Calculated properties

With PBEsol, we obtain for D03 Fe3Ga (Fm-3m) a net magnetic moment μ of 1.5 μB/atom.
Calculations on Fe₄CoIr₇ (Cmmm) with HSEsol (remark: not the ground state) yield a net magnetic moment μ of 1.4 μB/atom.
Calculations on EuCuSeF (P4/nmm) with MS-PBEl yield a net magnetic moment μ of 1.8 μB/atom.
With rVV10, we obtain for an atomically thin sheet of Mn₂SSe₂ (two monolayers stacked with a 180° twist, selenium above sulfur) a net magnetic moment μ of 1.6 μB/atom.
Calculations on Rh₃Co (Pm3̄m) with PBEsol+SOC yield a net magnetic moment μ of 0.7 μB/atom.
Calculations on LaAmI₆ (P3̄) (periodic 2/2 multilayer) with v2-sregTM yield a net magnetic moment μ of 0.8 μB/atom.
Calculations on CrRu₃Zn₂ (P4/mmm) with PBEsol (remark: doubtful) yield a net magnetic moment μ of 0.1 μB/atom.
Calculations on MnCoSi (P6₃/mmc) with HSEsol yield a net magnetic moment μ of 1.5 μB/atom.
With r²SCAN, we obtain for LaGdTa₂O₈ (P1̄) (periodic 2/2 multilayer) a net magnetic moment μ of 0.6 μB/atom.
With PBEsol, we obtain for IrRhCo₈ (P2/m) (periodic 1/1 multilayer) a net magnetic moment μ of 1.3 μB/atom.
Calculations on B19 TiAu (Pmma) with AM05 yield a net magnetic moment μ of 0.2 μB/atom.
Calculations on Mo₂Pd₃Au₃ (Pmmn) (periodic 2/2 multilayer) with PBEsol yield a net magnetic moment μ of 0.1 μB/atom.